surface reaction RuO(CH$_2$CHCHCH$_2$)_ads → Ru(CH$_2$CHCHCH$_2$)_ads + O_ads on Ru(10$\bar{1}$5) with 8.9 × 10¹⁴ cm⁻² of preadsorbed O, A = 1.35 nm² / r2SCAN+rVV10//rev-vdW-DF2 (remark: the same calculation in rev-vdW-DF2 missed its lab check on clean surfaces' barriers; the layer rearranges into a higher form than its reference, and a lower one may exist; the search may have missed a lower arrangement of the layer; the clean surface was searched harder than the layer; it binds differently on the clean surface) / E$_{TS}$(covered) − E$_{TS}$(clean), both relative to the gas phase 3.55 eV
reaction MoOCl$_4$* + B* → MoOCl$_3$* + BCl* on Mo(321) precovered with 16.2 B per nm², A = 1.11 nm² / optB88-vdW//rev-vdW-DF2 (remark: the same calculation in rev-vdW-DF2 missed its lab check on clean surfaces' barriers; the surface itself rearranges; the search may have missed a lower arrangement of the layer; the clean surface's value is doubtful) / E$_{TS}$(covered) − E$_{TS}$(clean), both relative to the gas phase 2.86 eV